DFT results

[MGGAC] Sr2FeIr4Ge3 in P-4m2: net moment = 0.36 μB/atom
[PBEsol] BaCo6As2 in #123, (001) in-plane biaxial strain of +0.8%: net moment = 0.77 μB/atom